Simulation summary

crystal & symmetry & method & result \\
\hline
FeK$_{3}$O$_{4}$ & #62 & r2SCAN+U & hole mass along the b-axis 1.2 m₀; hole effective mass along c 6.0 m₀; a-axis hole mass m$_{h}$,a 20 m₀ \\
Ga$_{6}$IrRh$_{5}$ & #71 & r2SCAN & E$_{form}$ -0.68 eV/atom \\
RhCu$_{3}$F$_{9}$ & #9 & r2SCAN & electron effective mass along a 16 m₀ \\
PtRhNi$_{2}$ & #123 & r2SCAN & magnitude of the Ni spin magnetic moment with spin-orbit coupling 0.97 Bohr magnetons; magnitude of the Rh spin magnetic moment with spin-orbit coupling 0.86 Bohr magnetons; magnitude of the Pt spin magnetic moment with spin-orbit coupling 0.42 Bohr magnetons; total spin moment M$_{spin}$ with spin–orbit coupling (SOC) 3.05 μB per formula unit \\
Au$_{2}$RbCs$_{3}$Sb$_{2}$ & #6 & r2SCAN+rVV10 shifted to the HSE06 gap & calculated absorption threshold measured from the band-gap energy 0.19 eV; direct optical absorption onset E$_{onset}$ at 10 μm⁻¹ 2.15 eV; optical absorption coefficient for vertical transitions at a wavelength of 589 nm 7.3 per μm; theoretical maximum power conversion efficiency of a 0.5 μm thick solar cell from direct absorption 24.4 % \\
GaCoSc$_{2}$ & #225 & r2SCAN & interband ε$_{2}$ at 0.5 eV 50; interband ε$_{2}$ at 0.75 eV 29; interband ε$_{2}$ at 1 eV 34; interband ε$_{2}$ at 1.25 eV 20; interband ε$_{2}$ at 1.5 eV 15; interband ε$_{2}$ at 2 eV 21 \\
TiVIr6 & P4/mmm & r2SCAN & DOS at E$_{F}$ with SOC 0.50 per eV per atom; spin-orbit-corrected cohesive energy E$_{coh}$ 6.62 eV/atom \\
Ti2SbP & P63/mmc & r2SCAN & reflectance at a wavelength of 450 nm 49 %; reflectance at a wavelength of 550 nm 42 %; reflectance at a wavelength of 633 nm 46 %; reflectance at a wavelength of 650 nm 47 % \\
PmCeCs$_{2}$S$_{4}$ & #10 & r2SCAN+rVV10 & electron effective mass along b 0.57 m₀; m$_{e}$* (7° from [100]) 0.59 m₀; electron effective mass at 7° from c* 0.65 m₀ \\
Ca8InSn2 & C2/m & r2SCAN & V/N 33.5 A^3/atom \\
TlCsGeS$_{3}$ & #2 & r2SCAN+rVV10 shifted to the HSE06 gap & n (λ = 589 nm, E at 4° to a) 2.29; n (λ = 589 nm, E at 34° to b) 2.37; n at 589 nm along the indicatrix axis 28° from the crystallographic c axis 2.52 \\
AgPdBa & #12 & r2SCAN & mean Bader atomic volume of barium 28.1 Å³; mean Bader atomic volume of palladium 24.9 Å³; mean Bader atomic volume of silver 27.7 Å³ \\
Sr2PdPt4Ga3 & P-4m2 & r2SCAN & average Bader charge of Sr 1.42 e; average Bader charge of Pd -0.29 e; average Bader charge of Pt -1.02 e; average Bader charge of Ga 0.51 e \\
Na3Ni(AsO4)(CO3) & P21/m & HSE06 & size of the largest magnetic moment inside any nickel atomic sphere 1.72 Bohr magnetons \\
InFe$_{2}$O$_{4}$ & #12 & r2SCAN+U & shear elastic modulus 56.0 GPa; Young's modulus (Y) 152 GPa; lateral contraction ratio ν 0.35; mass per unit volume 5.72 g/cm³; bulk modulus (K) 171 GPa; elastic anisotropy index Aᵁ 0.21 \\
Pt$_{3}$Ca & #166 & r2SCAN & Pt 5d PDOS per atom integrated over occupied states 9.1; platinum 5d band centre (filled states only, Fermi level at zero) -3.31 eV \\